Compound, System, Functional, Remark, Reaction energy of the ligand's uptake [eV]
(110) face of rutile SnO2 without adsorbates, "reaction Sn(CF3COO)* + CF3COOH(g) → Sn(CF3COO)2* + H* (on O) at a top Sn atom (originally bonded to 5 O), lateral cell area of 1.29 nm²", rev-vdW-DF2//r²SCAN+rVV10, not checked against measurements; a state may be metastable; sensitive to the slab's thickness, -0.68
F-terminated α-Al2O3(0001) (15.3 F/nm²), "reaction Al* + F* + Ga(NMe2)3(g) → Al(NMe2)* + GaF(NMe2)2(g) at a top Al atom (originally bonded to 3 O and 3 F), lateral cell area of 1.37 nm²", r²SCAN+rVV10, not checked against measurements, 1.27